Calculated properties

HSE06 on r2SCAN geometries gives a Zn atom (bonded to 4 O; 3.76 Å from the defect) at an O vacancy holding one H (charge -1; as H on metal; the missing O was bonded to 3 In and 1 Ga; nearest metals Ga at 2.0 Å, Ga at 2.2 Å, In at 2.3 Å, In at 2.3 Å and In at 2.9 Å) in amorphous InGaZnO4 (remark: such values missed their lab check; a learned potential made the glass; metals trap two of the electrons, and in HSE06 such forms are almost never as stable as charge +1; includes a lasting rearrangement of the glass) a C_Q (e²qQ/h) of ⁶⁷Zn of -11.3 MHz.